Formula, System, Theory, Remark, non-dissociative adsorption energy (negative if bound) [eV]
amorphous Al2O3 with 7.2 OH per nm², "HfCl4 adsorbed on a full inhibitor layer of (dimethylamino)trimethylsilane (bound by SiMe3(NMe2) + H* → SiC3H9* + C2H7N; 2.7 per nm²), less one molecule per cell,, 1.11 nm² cell", ωB97M-V//r²SCAN+rVV10, not checked against measurements; one patch of a glass that a learned potential made; the slab has a lower form, -1.97
a-HfO2 slab with 6.7 surface OH per nm², "H2 adsorbed on a full inhibitor layer of ethanol (bound by EtOH + OH* → C2H5O* + H2O; 5.9 per nm²), A = 1.19 nm² per cell", r²SCAN+rVV10, this method missed its lab check on layers' densities and losses; one patch of a glass that a learned potential made; the reference surface relaxed to a lower form, -0.14
a-SiO2 slab with 4.1 surface OH per nm², "HfCl4 adsorbed on a full inhibitor layer of (3-aminopropyl)triethoxysilane (bound by APTES + H* → SiC7H18NO2* + C2H6O; 1.4 per nm²), less one molecule per cell,, A = 1.45 nm² per cell", HSE06-D3(BJ)//r²SCAN+rVV10, not checked against measurements; one patch of a glass that a learned potential made; the slab has a lower form, -1.83
bare TiN(100), "dicarbonyl(methylcyclopentadienyl)(nitrosyl)molybdenum adsorbed on a full inhibitor layer of acetic acid (bound by AcOH → C2H3O2* + ½ H2; 5.6 per nm²), less one molecule per cell,, 1.78 nm² cell", r²SCAN+rVV10, not checked against measurements; its electronic state is in doubt, -1.29